Computed values

With r2SCAN+U+rVV10, we obtain for Cu3O4 (C2/c) a heat of formation of -0.54 eV/atom. Calculations on ordered In0.5Al0.5P (No. 31) with HSE06 yield a calculated minimum vertical gap between the valence and conduction bands of 2.26 eV. Measurements on In0.5Al0.5P (alloy, F-43m) find a smallest direct gap of 2.61 eV (film, 6e+17 carriers per cm³, p-type cladding layer in laser structure, photoreflectance).